DFT results

LDA (VWN) predicts that body-centered cubic vanadium has a N(E) within ~0.4 eV of E_F of 1.629 states/eV per atom. MACE-MPA-0 (machine-learned potential) gives monoclinic Co2Cu(001) (C2/m) (11.3 Å film) a surface energy σ of 1.76 J/m^2. PBE+D3(BJ) gives a two-dimensional crystal of monoclinic TaWS3Se (C2/m) (1 layer) a cleavage energy E_cl of 0.56 J/m^2. DFT (PBE) gives monoclinic titanium orthosilicate(001) (P2/c) (6.7 Å film) an EA of 4.30 eV.